Computed values

With r2SCAN+rVV10, we obtain for a single tungsten adatom at a close-packed step of Mo(110) (remark: this method missed its lab check on barriers; the slab's magnetism may be an artefact) a diffusion barrier for hops on the terrace above the step of 0.739 eV, an activation energy for adatom hopping along the foot of the step of 0.752 eV, an interlayer hopping barrier Ea, upper step edge → lower terrace of 1.885 eV, an Ehrlich-Schwoebel (ES) barrier, hopping mechanism, as descent saddle minus terrace saddle of 1.619 eV, an exchange barrier for interlayer transport down the step, measured from the upper-edge site of 0.656 eV and an ESB for descent by exchange (descent transition state relative to terrace transition state) of 0.389 eV.

Calculations on a single Rh adatom at an Ag-substituted B-type step of Rh(111), with every second edge atom replaced by Ag with DFT-PBEsol (remark: the same calculation in r2SCAN+rVV10 missed its lab check on barriers; the adatom is metastable, as it's lower once it enters or rearranges the surface; the added element's arrangement is assumed) yield a diffusion barrier for hops on the terrace above the step of 0.242 eV, an activation energy for adatom hopping along the foot of the step of 0.701 eV, an interlayer hopping barrier Ea, upper step edge → lower terrace of 1.476 eV, an Ehrlich-Schwoebel (ES) barrier, hopping mechanism, as descent saddle minus terrace saddle of 1.138 eV, an exchange barrier for interlayer transport down the step, measured from the upper-edge site of 0.392 eV and an ESB for descent by exchange (descent transition state relative to terrace transition state) of 0.054 eV.

With DFT-PBEsol, we obtain for a single Cu adatom at a B step (with a triangular microfacet), with Mg in every second site of its edge, of Cu(111) (remark: the same calculation in r2SCAN+rVV10 missed its lab check on barriers; the adatom is metastable, as it's lower once it enters or rearranges the surface; the added element's arrangement is assumed) a diffusion barrier for hops on the terrace above the step of 0.080 eV, an activation energy for adatom hopping along the foot of the step of 0.452 eV, an interlayer hopping barrier Ea, upper step edge → lower terrace of 0.694 eV, an Ehrlich-Schwoebel (ES) barrier, hopping mechanism, as descent saddle minus terrace saddle of 0.432 eV, an exchange barrier for interlayer transport down the step, measured from the upper-edge site of 0.167 eV and an ESB for descent by exchange (descent transition state relative to terrace transition state) of -0.095 eV.

Calculations on a single ruthenium adatom at a B step with a triangular microfacet on Ru(0001), with Sb in every third edge site with r2SCAN+rVV10 (remark: this method missed its lab check on barriers; the adatom is metastable, as it's lower once it enters or rearranges the surface; it may sink or react before it hops; the program warned about an electronic state; functionals disagree on its spin; the slab's magnetism may be an artefact; the added element's arrangement is assumed) yield a diffusion barrier for hops on the terrace above the step of 0.641 eV, an activation energy for adatom hopping along the foot of the step of 0.934 eV, an interlayer hopping barrier Ea, upper step edge → lower terrace of 0.742 eV, an Ehrlich-Schwoebel (ES) barrier, hopping mechanism, as descent saddle minus terrace saddle of 0.545 eV, an exchange barrier for interlayer transport down the step, measured from the upper-edge site of 0.568 eV and an ESB for descent by exchange (descent transition state relative to terrace transition state) of 0.371 eV.

With DFT-PBEsol, we obtain for a single copper adatom at a close-packed step of Ir(100) (remark: the same calculation in r2SCAN+rVV10 missed its lab check on barriers) a diffusion barrier for hops on the terrace above the step of 0.742 eV, an activation energy for adatom hopping along the foot of the step of 0.626 eV, an interlayer hopping barrier Ea, upper step edge → lower terrace of 0.955 eV and an Ehrlich-Schwoebel (ES) barrier, hopping mechanism, as descent saddle minus terrace saddle of 0.200 eV.